crystal & space group & case & method & remark & energy of formation [eV per atom] \\
\hline
boron nitride & #187 & atomically thin sheet, 1L & SevenNet-0 (machine-learned potential) & doubtful: it includes the strain energy of another functional's geometry & -1.3 \\
FeCrSeTe & #156 & - & DFT (PBEsol) & - & -0.1 \\
TiNbSiGe & Cm & - & PET-OMat-S (machine-learned potential) & - & -0.4 \\
Zn5MgS3Te3 & #157 & - & r²SCAN+rVV10+SOC & doubtful: it includes the strain energy of another functional's geometry & -0.8 \\
beta-TaNO & #14 & - & DFT (LDA) & - & -2.3 \\
Al5GaN6 & P31m & - & DFT (LDA) & doubtful: it includes the strain energy of another functional's geometry & -1.5 \\
W3V & #65 & - & DFT (PBEsol) & - & -0.1 \\
AlScN2 & #123 & - & DFT (PBEsol) & doubtful: it includes the strain energy of another functional's geometry & -1.6 \\